With r2SCAN, we obtain for CaPt2Ga2 (P4/nmm) a Fermi-level density of states g(EF) in the presence of SOC of 0.41 per eV per atom.
With r2SCAN, we obtain for Co₃Hf₂Pt₃ (Pmmm) a Fermi-level density of states g(EF) in the presence of SOC of 0.30 per eV per atom and a cohesive energy with SOC of 5.85 eV per atom.
With r2SCAN+rVV10, we obtain for HfS₂Se₄Ta₂ (Pm) a Fermi-level density of states g(EF) in the presence of SOC of 0.23 per eV per atom.
With r2SCAN, we obtain for Hf₂MnZn₆ (P3̄m1) a Fermi-level density of states g(EF) in the presence of SOC of 0.53 per eV per atom and a cohesive energy with SOC of 2.86 eV per atom.